DFT results

Q: What does LAK on r2SCAN geometries give for ZnO (space group P6_3mc) doped with 5.9×10²⁰ cm⁻³ of Nb replacing 1.39% of the Zn atoms (neutral dopant array, unrelaxed cell (undoped r2SCAN lattice), site symmetry m, SOC off) (remark: not checked against measurements; another form is close in energy, and other methods may prefer it)?
A: The band centre of the lowest spin-majority Nb d band within the conduction band, measured from the valence band maximum is 1.81 eV, the bottom of the lowest majority-spin Nb d level in the conduction band, above the valence band edge is 1.80 eV, the upper edge of the lowest majority-spin Nb d band in the conduction band, above the VBM is 1.81 eV, the occupation of the lowest conduction-band Nb d level in the majority spin channel is 100 % and the localisation on the Nb atom of the lowest majority-spin Nb d band in the conduction band is 75 %.

Q: What does r²SCAN give for α-Ga2O3 (R-3c) with Nb on 3.12% of the Ga sites (1.3×10²¹ cm⁻³) (periodic array of neutral dopants, at the undoped r2SCAN lattice, no spin-orbit coupling) (remark: not checked against measurements; dopant states pin the Fermi level, so the carrier count is an estimate)?
A: The band centre of the lowest spin-majority Nb d band within the conduction band, measured from the valence band maximum is 4.00 eV, the bottom of the lowest majority-spin Nb d level in the conduction band, above the valence band edge is 3.99 eV, the upper edge of the lowest majority-spin Nb d band in the conduction band, above the VBM is 4.01 eV, the occupation of the lowest conduction-band Nb d level in the majority spin channel is 96 % and the localisation on the Nb atom of the lowest majority-spin Nb d band in the conduction band is 79 %.